Computed values

Compound	Space group	System	Theory	avg. distance from Zr to its 16 NNs [Å]
HfZrV2Re2	Pmma	2 + 2 superlattice	PBEsol	3.073